Computed values

amorphous InGaZnO4 of low density (5.24 g/cm³), O atom (bonded to 2 Ga and 1 Zn; 3.86 Å from the defect) at an O vacancy holding two H (charge +2; as one H on metal and a hydroxyl; the missing O was bonded to 2 Ga and 1 Zn; nearest metals Ga at 1.8 Å, Zn at 2.0 Å, Ga at 2.7 Å, Zn at 3.1 Å and Zn at 3.6 Å) / r2SCAN (remark: not checked against measurements; a learned potential made the glass; without the cell's charged background, about 0.2 eV higher per unit of positive charge; with the core hole its sign may differ) / initial-state oxygen 1s core-electron binding energy minus its mean value in the film without defects 0.54 eV / O 1s binding energy shift in the initial-state approximation, relative to the same atom without the defect 0.21 eV